Computed values

Task: estimate the DFT (r2SCAN) result for tetragonal AgKO in #139.
Answer: electronic permittivity by r2SCAN 3.65

Q: What does DFT (r2SCAN) give for In2SiTe6 in C2/c?
A: The electronic permittivity by r2SCAN is 10.40.

Task: estimate the DFT (r2SCAN) result for Ta3N5 in Cmcm.
Answer: electronic permittivity by r2SCAN 9.41

Q: What does DFT (r2SCAN) give for tetragonal Ga2CuAsS2 in #119?
A: The electronic permittivity by r2SCAN is 9.42.

Q: What does DFT (r2SCAN) give for orthorhombic cesium tellurate in #62?
A: The electronic permittivity by r2SCAN is 2.74.

Task: estimate the DFT (r2SCAN) result for orthorhombic PtCuSbS3 in #19.
Answer: electronic permittivity by r2SCAN 18.17

Task: estimate the DFT (r2SCAN) result for orthorhombic AlCdCuTe3 in #20.
Answer: electronic permittivity by r2SCAN 8.31

Task: estimate the DFT (r2SCAN) result for tetragonal CdBeSi2As4 in #82.
Answer: electronic permittivity by r2SCAN 10.69